Simulation summary

[DFT (r2SCAN)] MnPd6Al5 (Cmmm): maximum local spin magnetic moment μ_spin within a sphere = 4.13 μ_B
[DFT (r2SCAN)] Ba3Si5 (Cmcm): shortest Si–Si bond length = 2.45 angstrom, nearest-neighbour Ba–Si distance = 3.38 angstrom
[hybrid DFT (HSE06)] AgNi2IrO6 (R3): theoretical spin-resolved band gap (one channel) = 0.72 eV
[DFT (r2SCAN)] PuSe2 (P4/nmm): Fermi-level DOS projected onto Pu 6d orbitals (per eV per Pu atom) = 0.068, Fermi-level DOS projected onto Pu 5f orbitals (per eV per Pu atom) = 1.44, Fermi-level DOS projected onto Se 4p orbitals (per eV per Se atom) = 0.16
[r2SCAN+U] SrCa7Mn6Ti2O24 (Amm2): volume = 10.6 A^3/atom
[DFT (r2SCAN)] Sr3Pd2Ga4 (C2/m): width of the hyperbolic region = 0.00 eV, interband ε_2 averaged over 800–2500 nm = 32
[r2SCAN+U] Ca2MnWO6 (R3): shear modulus G = 56.1 GPa, elastic modulus = 146 GPa, lateral contraction ratio ν = 0.30, mass per unit volume = 5.58 g/cm³, bulk modulus = 117 GPa, A_U = 0.40
[hybrid DFT (HSE06)] Cs6MgCl8 (Fm-3m): theoretical electronic band gap = 5.45 eV
[r2SCAN+U] ZnMnSiO4 (Cmcm): hole effective mass along a = 0.87 m_0, hole eff. mass (c direction) = 2.9 m_0, effective mass of holes in the b direction = 39 m_0
[r2SCAN+rVV10 shifted to the HSE06 gap] Ba3SeS2 (C2/c): direct absorption edge (α = 1 μm⁻¹) = 3.13 eV, theoretical energy difference ΔE (absorption onset minus band gap) = 0.17 eV, direct absorption edge (α = 10 μm⁻¹) = 3.44 eV, linear absorption coefficient (direct transitions, 589 nm) = 0.00 per μm, ideal PCE at 0.5 μm absorber thickness (direct transitions only) = 3.0 %
[DFT (r2SCAN)] Zr6NiBi2 (P-62m): resistivity × MFP, worst axis = 57.1 ×10⁻¹⁶ Ω m²
[DFT (r2SCAN)] La6Co2Sb (Immm): nearest-neighbour La–Co distance = 2.57 angstrom, nearest-neighbour La–Sb distance = 3.21 angstrom
[DFT (r2SCAN)] Y2Ga9Sn (P4/mmm): color coordinate L* = 92, a* value = -1, yellowness (b*) = 1, C* value in CIELAB color space = 1
[DFT (r2SCAN)] Sc12Ni6Te (Im-3): bandgap calculated with spin–orbit coupling (SOC) = 0.00 eV
[r2SCAN shifted to the HSE06 gap] NaO3 (Imm2): RI at 589 nm (along a) = 1.47, refractive index along the b axis at 589 nm = 1.98, refractive index n_c at 589 nm = 1.44
[r2SCAN+rVV10] Bi2Sb3 (Cm) (remark: metallic, and in good metals electrons carry most of the heat): bulk-to-shear modulus ratio = 1.68, longitudinal speed of sound = 2.91 km/s, transverse sound velocity = 1.68 km/s, average sound speed v_avg = 1.86 km/s, Debye characteristic temperature = 174 K, minimal lattice thermal conductivity (k_min) = 0.34 W/(m·K)
[r2SCAN+rVV10 shifted to the HSE06 gap] PbPuBr6 (C2/m): theoretical energy difference ΔE (absorption onset minus band gap) = 0.19 eV, direct absorption edge (α = 10 μm⁻¹) = 2.56 eV, linear absorption coefficient (direct transitions, 589 nm) = 5.2 per μm, ideal PCE at 0.5 μm absorber thickness (direct transitions only) = 25.9 %
[r2SCAN+rVV10] PuSnCl5 (P21/m): magnetic moment = 0.71 μB per atom
[hybrid DFT (HSE06)] V4O7F5 (P1): size of the largest magnetic moment inside any vanadium atomic sphere = 0.67 μ_B, size of the largest magnetic moment inside any oxygen atomic sphere = 0.11 μ_B
[hybrid DFT (HSE06)] C11H13Cl2N3O8 (P21): theoretical minimum vertical gap between the valence and conduction bands = 3.73 eV, bandgap calculated with spin–orbit coupling (SOC) = 3.65 eV
[r2SCAN+rVV10] C10H12CdN4O4 (P-1): number of 4d electrons per cadmium atom in filled states = 10, occupied Cd 4d band centre relative to the VBM = -6.16 eV, number of 2p electrons per carbon atom in filled states = 2.7, occupied C 2p band centre relative to the VBM = -4.86 eV, number of 2p electrons per oxygen atom in filled states = 4.8, occupied O 2p band centre relative to the VBM = -2.96 eV
[r2SCAN+rVV10] C12H19BiN2O4S (Pc): E_hull = 185 meV per atom, cohesive energy = 4.47 eV/atom, mass per unit volume = 2.08 g/cm³, formation energy with SOC = -0.274 eV/atom
[DFT (r2SCAN)] Y3Rh2Ir (P4/mmm): theoretical electronic band gap = 0.00 eV
[DFT (r2SCAN)] BaAg2Ga2 (I4/mmm): number of 5p electrons per barium atom in filled states = 6.0, E_F-referenced center of mass of the occupied Ba 5p partial DOS = -13.59 eV, number of 4d electrons per silver atom in filled states = 9.8, E_F-referenced center of mass of the occupied Ag 4d partial DOS = -4.98 eV, number of 4s electrons per gallium atom in filled states = 1.4, E_F-referenced center of mass of the occupied Ga 4s partial DOS = -6.22 eV